Calculated properties

1. gas-phase dissociative ionization e⁻ + Sn(NHMe)(NEtMe) → Sn(NEtMe)⁺ + NHMe + 2 e⁻: CCSD(T)//ωB97X-D3(BJ) (remark: not checked against measurements) thermodynamic threshold energy at 0 K 9.07 eV
2. gas-phase dissociative electron attachment e⁻ + Sc(NH2)(OiPr)2 → Sc(NH2)(OiPr)⁻ + OiPr: PBE0-D3(BJ)//ωB97X-D3(BJ) (remark: not checked against measurements) thermodynamic threshold energy at 0 K 4.32 eV
3. the gas-phase dissociative ionization e⁻ + AsH(OiPr)2 → As(OiPr)2⁺ + H + 2 e⁻: CCSD(T)//ωB97X-D3(BJ) (remark: not checked against measurements) thermodynamic threshold energy at 0 K 9.50 eV
4. gas-phase dissociative electron attachment e⁻ + ZrCl3(hfac) → ZrCl3⁻ + hfac, hfac: hexafluoroacetylacetonato: B2GP-PLYP-D3(BJ)//ωB97X-D3(BJ) (remark: not checked against measurements; a ground state's spin is unsure; spin-contaminated) thermodynamic threshold energy at 0 K 4.07 eV
5. gas-phase ion-pair formation e⁻ + Hf(OMe)4(OMe2) → Hf(OMe)4⁻ + Me2O⁺ + e⁻: PBE0-D3(BJ)//ωB97X-D3(BJ) (remark: not checked against measurements) thermodynamic threshold energy at 0 K 10.69 eV
6. the gas-phase dissociative electron attachment e⁻ + Ti(MeCp)H3 → Ti(MeCp)H2 + H⁻: r2SCAN-D4//ωB97X-D3(BJ) (remark: not checked against measurements) thermodynamic threshold energy at 0 K 1.84 eV
7. isopropyl-cation channel of electron-impact ionization of gaseous Nb(iPr)Cl4, e⁻ + Nb(iPr)Cl4 → NbCl4 + (CH3)2CH⁺ + 2 e⁻: ωB97M-V//ωB97X-D3(BJ) (remark: not checked against measurements) thermodynamic threshold energy at 0 K 8.57 eV
8. gas-phase dissociative electron attachment e⁻ + LaCl2(NEtMe) → LaCl2⁻ + NEtMe: CCSD(T)//ωB97X-D3(BJ) (remark: not checked against measurements) thermodynamic threshold energy at 0 K 2.43 eV
9. gas-phase dissociative ionization e⁻ + Co(CO)(NO)(NMe3) → Co(NO)(NMe3)⁺ + CO + 2 e⁻: B2GP-PLYP-D3(BJ)//ωB97X-D3(BJ) (remark: not checked against measurements; a ground state's spin is unsure) thermodynamic threshold energy at 0 K 7.28 eV
10. gas-phase ion-pair formation e⁻ + GaMe2(NMe2) → GaMe2⁻ + NMe2⁺ (rearranged) + e⁻: ωB97M-V//ωB97X-D3(BJ) (remark: not checked against measurements) thermodynamic threshold energy at 0 K 8.18 eV
11. gas-phase ion-pair formation e⁻ + TaCl3(NMe2) → TaCl2(NMe2)⁺ + Cl⁻ + e⁻: CCSD(T)//ωB97X-D3(BJ) (remark: not checked against measurements) thermodynamic threshold energy at 0 K 7.47 eV
12. gas-phase dissociative electron attachment e⁻ + SnCl2(PMe3) → SnCl(PMe3)⁻ (as loosely held pieces) + Cl: CCSD(T)//ωB97X-D3(BJ) (remark: not checked against measurements; a ground state's spin is unsure) thermodynamic threshold energy at 0 K 3.29 eV